the cesium sodium phosphide CsNa2P [Fm-3m, No. 225] was studied in r2SCAN+rVV10, where its volume equals 26.5 Å³/atom.
YScTeSe [R3m, No. 160] was studied in r2SCAN, where its volume equals 24.7 Å³/atom.